Li4Mn3FeAs4O16 (space group Pm)
functional: WC
remark: not the ground state; doubtful: it includes the strain energy of another functional's geometry
enthalpy of mixing ΔH_mix from the Pnma end members LiMnAsO₄ and LiFeAsO₄: 1.707 meV atom⁻¹